Pd13Sn2 (P-1) by RPBE → adsorption energy of H by RPBE -0.45 eV
(10-1)-oriented Au8In3Sn surface (Cm) by BEEF-vdW, on RPBE's structures → adsorption energy of COOH by BEEF-vdW -0.18 eV, adsorption energy of COOH less that of HCOO by BEEF-vdW 1.05 eV, adsorption energy of HCOO by BEEF-vdW -1.22 eV
Sc2SiS (Cmcm) by RPA on RPBE's orbitals, for r2SCAN's lowest face → surface energy by the RPA 0.71 J/m²
Sr16Y8Ta7NbO48 (I4/m) by DFT-r2SCAN → magnetic moment 0.00 μB per atom
SmRh3Ge2 (Imma) by DFT-r2SCAN → shear modulus 86 GPa, Young's modulus 219 GPa
(013)-oriented Ni3In6Pb surface (Pmmn), spin-unpolarized by DFT-r2SCAN → surface energy 0.73 J/m²
Zn3BeS4 (P-43m) by r2SCAN+rVV10 → formation energy -1.02 eV per atom
La4N3F (R-3m) by DFT-r2SCAN → magnetic moment 0.00 μB per atom
(130)-oriented Ti3SiO surface (Cmcm) by DFT-r2SCAN → adsorption energy of whole CH4 in r2SCAN -0.13 eV
ZnIn2SnP4 (I-42m) by derived from HSE06, and from the study of doping limits (r2SCAN+rVV10, against HSE06's band edges) → span between the two doping limits 0.89 eV
(001)-oriented Fe2NiB surface (I-4) by DFT-r2SCAN → surface energy 2.60 J/m²
Tl2Cu2GeTe4 (Fmm2), V(Te)^{×} defect by DFT-r2SCAN → change of the net moment by a vacancy 0.00 μB
Rh4GaSi3 (Pm) by r2SCAN, from the Fermi surface → mean plasma frequency 2.75 eV
CaLa4N4 (I4/m) by DFT-r2SCAN → shear modulus 49 GPa, Young's modulus 123 GPa
anatase (TiO2), Co(i) defect by r2SCAN, against HSE06's band edges → defect's deepest level, from the nearer band edge 1.53 eV
Ce2ZrO6 (P-3m1) by DFT-r2SCAN → shear modulus 88 GPa, Young's modulus 231 GPa